1. Zr4GaB (P4/mcc): r2SCAN optical reflectivity at a wavelength of 589 nm 51.34 %, refractive index at 589 nm 2.410, k (589 nm) 2.861, refractive index at 193 nm 1.802, k (193 nm) 2.506
2. Cs₄RhO₄(010) slab (#12), 13.2 Å thick: PBEsol electron affinity χ 3.09 eV
3. Ni₅InP (#123), Co atom occupying a Ni lattice site (CoNi) (12-fold site), sublattice concentration 1/20: r2SCAN density of electronic states g(E) within roughly 0.4 eV on either side of the Fermi level 0.556 states/eV per atom
4. Ti₄Pd₄Zn(001) slab (#139), 7.6 Å thick: vdW-DF-cx density of electronic states g(E) within roughly 0.2 eV on either side of the Fermi level 1.197 states/eV per atom
5. Ni2AgSi, (110) film, about 8 Å thick (on the ordered crystal's own axes), with Zn for the outermost Ag: SOGGA density of electronic states g(E) within roughly 0.2 eV on either side of the Fermi level 0.476 states/eV per atom
6. NiAgIn2 (Imm2), (010) surface, 8.6 Å film: PET-OMat-S (machine-learned potential) (remark: doubtful: the cells may differ in a second way, such as a distortion that only some of them made, so their differences needn't come from the stated change) specific surface energy 0.72 J m⁻²
7. K₃B₆O₁₀Br (#160), Na atom occupying a K lattice site (NaK), sublattice concentration 1/6: HSEsol theoretical largest gap near EF 6.417 eV, theoretical highest occupied to lowest unoccupied eigenvalue gap 6.417 eV
8. Zr₂TaGe₂ (#127), neutral Zr-site vacancy (VZr), 40-atom cell, chemical potentials of the pure elements: r2SCAN ΔEf 4.15 eV
9. vanadium(II) sulfide (VS) (#187), neutral B interstitial defect (Bᵢ), simulation box of 36 atoms: r2SCAN density of electronic states g(E) within roughly 0.4 eV on either side of the Fermi level 0.684 states/eV per atom
10. Zn₃Al(112̄0) slab (#166), 4.2 Å thick: PBEsol density of electronic states g(E) within roughly 0.2 eV on either side of the Fermi level 0.335 states/eV per atom
11. Hf₃TaRu₄ (#123), neutral Ru-site vacancy (VRu) (14-fold site), 32-atom cell, chemical potentials of the pure elements: r2SCAN ΔEf 1.96 eV
12. Hf₃TiS₆Se₂ (#8), two-dimensional crystal, 1 layer thick: r2SCAN+D3(BJ) energy of cleavage 0.34 J m⁻²
13. Ta₃V₂C₅ (#12), B atom occupying a C lattice site (B_C) (next to 3 Ta and 3 V), sublattice concentration 1/15: r2SCAN+SOC density of electronic states g(E) within roughly 0.4 eV on either side of the Fermi level 0.361 states/eV per atom
14. Ti₂NiZn₅ (#139): HSE06 density of electronic states g(E) within roughly 0.4 eV on either side of the Fermi level 0.494 states/eV per atom
15. Ca6MoO8 (I4/mmm), In substituting for Ca, 1 in 12: HSE06 density of electronic states g(E) within roughly 0.4 eV on either side of the Fermi level 0.118 states/eV per atom, spin polarisation near the Fermi level 96.31 %, M_tot per cell 5 Bohr magnetons, maximum spin magnetic moment on a single atom 1.649 Bohr magnetons
16. Ti3Pd5 (P4/mmm), Cd substituting for Ti (next to 10 Pd and 4 Ti), 1 in 12: r2SCAN+rVV10+SOC (remark: doubtful: it includes the strain energy of another functional's geometry) energy of substitution 1.36 eV